Simulation summary

Pb4SnS4Te (R3m), (11-20) surface, 8.5 Å film / HSE03 / ionisation energy: 4.62 eV
Ga₃N₂P (112̄0) surface (P3m1), 6.8 Å film / DFT-LDA / ionisation energy: 5.43 eV
ZnAlPS, (11-20) film, about 13 Å thick (on the ordered crystal's own axes), with N for the outermost P / DFT-LDA / ionisation energy: 5.46 eV
ULa₂O₆ (112̄0) surface (P3̄m1), 3.9 Å film / HISS+SOC / ionisation energy: 6.50 eV